Simulation summary

Compound	Symmetry	Functional	Result
tetragonal Sc₅Mg₂Rh₂Pd	P4/mbm, tetragonal	DFT-r2SCAN	density of states at the Fermi level 0.85 per eV per atom
tetragonal Au₂ZnAl	P4mm, tetragonal	DFT-r2SCAN	C_abs/V of a small sphere in water (400–700 nm) 12 μm²/μm³; C_abs/V of a small sphere in water (700–1350 nm) 3.7 μm²/μm³
orthorhombic potassium trisulfide (K₂S₃)	Cmc2₁, orthorhombic	r²SCAN+rVV10	CBM effective mass 0.61 m₀
Na5MnS4	Pmmn	DFT-r2SCAN	average net Bader charge per Na atom 0.84 e; average net Bader charge per Mn atom 1.27 e; average net Bader charge per S atom -1.37 e